Computed values

With r2SCAN meta-GGA, we obtain for the (110) surface of Hg<sub>2</sub>SeTe in Pmn2<sub>1</sub>, No. 31 (4.0 Å slab) a valence band maximum below the vacuum level of 5.61 eV.
Calculations on the point defect In<sub>Ag</sub> (site 1 of 2) in AuAg<sub>2</sub>Sn in I-4m2, No. 119 (1-in-16 replacement) with r2SCAN meta-GGA yield a mean density of states in a window of roughly ±0.4 eV centred on E<sub>F</sub> of 0.328 states/eV per atom.